W0.381Hf0.619Se2 in P-3m1, #164, random mixed crystal by r2SCAN+rVV10 → mean nearest neighbour distances (Hf–Se) 2.65 Å, mean nearest neighbour distances (W–Se) 2.59 Å
Zr2Co0.5Ir0.5 in I4/mcm, #140, random mixed crystal by DFT (r2SCAN) → mean nearest neighbour distances (Zr–Co) 2.75 Å, mean nearest neighbour distances (Zr–Ir) 2.79 Å, mean nearest neighbour distances (Co–Co) 2.76 Å, mean nearest neighbour distances (Co–Ir) 2.83 Å, mean nearest neighbour distances (Ir–Ir) 2.91 Å
Zn0.5Mg0.5Te in P63mc, #186, random mixed crystal by r2SCAN+rVV10 → mean nearest neighbour distances (Mg–Te) 2.77 Å, mean nearest neighbour distances (Zn–Te) 2.65 Å
Sc0.75Ti0.25Rh3 in Pm-3m, #221, random mixed crystal by DFT (r2SCAN) → mean nearest neighbour distances (Ti–Rh) 2.70 Å, mean nearest neighbour distances (Sc–Rh) 2.75 Å
GaAlO3 in C2/m, #12, random mixed crystal by DFT (r2SCAN) → mean nearest neighbour distances (Ga–O) 1.93 Å, mean nearest neighbour distances (Al–O) 1.87 Å
W0.048Pt0.952Se2 in P-3m1, #164, random mixed crystal by r2SCAN+rVV10 → mean nearest neighbour distances (Pt–Se) 2.52 Å, mean nearest neighbour distances (W–Se) 2.56 Å
LaPt0.5Cu0.5Ge2 in Cmcm, #63, random mixed crystal by DFT (r2SCAN) → mean nearest neighbour distances (Cu–Ge) 2.47 Å, mean nearest neighbour distances (Pt–Ge) 2.51 Å
Al0.867V0.133Sb in F-43m, random alloy by r2SCAN+rVV10 → mean nearest neighbour distances (Al–Sb) 2.67 Å, mean nearest neighbour distances (V–Sb) 2.68 Å
Cu2ZnSn0.125Ge0.875S4 in I-4, #82, random mixed crystal by DFT (r2SCAN) → mean nearest neighbour distances (Sn–S) 2.42 Å, mean nearest neighbour distances (Ge–S) 2.26 Å
Ca0.75Ba0.25WO4 in I41/a, #88, random mixed crystal by DFT (r2SCAN) → mean nearest neighbour distances (Ba–O) 2.68 Å, mean nearest neighbour distances (Ca–O) 2.49 Å
Ca3Ge0.762Pb0.238O in Pm-3m, #221, random mixed crystal by DFT (r2SCAN) → mean nearest neighbour distances (Ca–Ge) 3.34 Å, mean nearest neighbour distances (Ca–Pb) 3.38 Å
Zr0.25Nb0.75B2 in P6/mmm, #191, random mixed crystal by DFT (r2SCAN) → mean nearest neighbour distances (Nb–B) 2.46 Å, mean nearest neighbour distances (Zr–B) 2.48 Å
Mg0.75Zn0.25V2O4 in I41/a, #88, random mixed crystal by r2SCAN+U → mean nearest neighbour distances (Zn–O) 1.97 Å, mean nearest neighbour distances (Mg–O) 1.97 Å
W0.641Hf0.359S2 in R3m, random alloy by r2SCAN+rVV10 (remark: The semilocal gap was 0.06 eV narrower at other k-points than at the end members' valleys, so the gap is too wide by about that) → mean nearest neighbour distances (W–S) 2.42 Å, mean nearest neighbour distances (Hf–S) 2.53 Å
Ag0.254Al0.746 in Fm-3m, random alloy by DFT (r2SCAN) → mean nearest neighbour distances (Ag–Ag) 2.92 Å, mean nearest neighbour distances (Ag–Al) 2.84 Å, mean nearest neighbour distances (Al–Al) 2.85 Å
La3Ta0.5Sb0.5O7 in Cmcm, #63, random mixed crystal by DFT (r2SCAN) → mean nearest neighbour distances (Ta–O) 2.00 Å, mean nearest neighbour distances (Sb–O) 2.00 Å
Fe0.75Zn0.25Cr2O4 in Fd-3m, #227, random mixed crystal by r2SCAN+U → mean nearest neighbour distances (Zn–O) 1.98 Å, mean nearest neighbour distances (Fe–O) 2.00 Å
Mg0.75Ti0.25B2 in P6/mmm, #191, random mixed crystal by DFT (r2SCAN) → mean nearest neighbour distances (Ti–B) 2.43 Å, mean nearest neighbour distances (Mg–B) 2.47 Å
Y0.75Gd1.25Ti2O7 in Fd-3m, #227, random mixed crystal by DFT (r2SCAN) → mean nearest neighbour distances (Gd–O) 2.43 Å, mean nearest neighbour distances (Y–O) 2.41 Å
Ca3Ge0.476Pb0.524O in Pm-3m, #221, random mixed crystal by DFT (r2SCAN) → mean nearest neighbour distances (Ca–Ge) 3.35 Å, mean nearest neighbour distances (Ca–Pb) 3.40 Å
FeNi0.25Pd0.75 in P4/mmm, #123, random mixed crystal by DFT (r2SCAN) → mean nearest neighbour distances (Fe–Pd) 2.66 Å, mean nearest neighbour distances (Fe–Ni) 2.60 Å, mean nearest neighbour distances (Pd–Pd) 2.69 Å, mean nearest neighbour distances (Pd–Ni) 2.63 Å, mean nearest neighbour distances (Ni–Ni) 2.58 Å
Cu2Cd0.5Mn0.5GeS4 in Pmn21, #31, random mixed crystal by DFT (r2SCAN) → mean nearest neighbour distances (Cd–S) 2.54 Å, mean nearest neighbour distances (Mn–S) 2.43 Å
Nb3TeS3 in P63/m, #176, random mixed crystal by r2SCAN+rVV10 → mean nearest neighbour distances (Nb–Te) 2.81 Å, mean nearest neighbour distances (Nb–S) 2.56 Å
HfS2.667Se0.333 in P21/m, #11, random mixed crystal by r2SCAN+rVV10 → mean nearest neighbour distances (Hf–Se) 2.72 Å, mean nearest neighbour distances (Hf–S) 2.65 Å, mean nearest neighbour distances (Se–Se) 2.35 Å, mean nearest neighbour distances (Se–S) 2.22 Å, mean nearest neighbour distances (S–S) 2.08 Å
CuIn0.1Al0.9Te2 in I-42d, random alloy by r2SCAN+rVV10 → mean nearest neighbour distances (In–Te) 2.79 Å, mean nearest neighbour distances (Al–Te) 2.63 Å
Sb1.267As0.733Te3 in R-3m, #166, random mixed crystal by r2SCAN+rVV10 → mean nearest neighbour distances (As–Te) 2.97 Å, mean nearest neighbour distances (Sb–Te) 3.07 Å
ScSe0.733As0.267 in Fm-3m, random alloy by DFT (r2SCAN) → mean nearest neighbour distances (Sc–Se) 2.75 Å, mean nearest neighbour distances (Sc–As) 2.68 Å
Ca4Bi0.467P1.533O in I4/mmm, #139, random mixed crystal by r2SCAN+rVV10 → mean nearest neighbour distances (Ca–Bi) 3.25 Å, mean nearest neighbour distances (Ca–P) 3.11 Å
La3Ir0.625Nb0.375O7 in Cmcm, #63, random mixed crystal by DFT (r2SCAN) → mean nearest neighbour distances (Ir–O) 1.98 Å, mean nearest neighbour distances (Nb–O) 2.00 Å
VP0.75Mo0.25O5 in P4/n, #85, random mixed crystal by r2SCAN+U+rVV10 → mean nearest neighbour distances (Mo–O) 1.75 Å, mean nearest neighbour distances (P–O) 1.53 Å
Nb0.25Ta1.75O5 in C2/c, #15, random mixed crystal by DFT (r2SCAN) → mean nearest neighbour distances (Ta–O) 2.00 Å, mean nearest neighbour distances (Nb–O) 2.01 Å
Sb0.127In0.873P in F-43m, #216, random mixed crystal by r2SCAN+rVV10 → mean nearest neighbour distances (In–P) 2.56 Å, mean nearest neighbour distances (Sb–P) 2.66 Å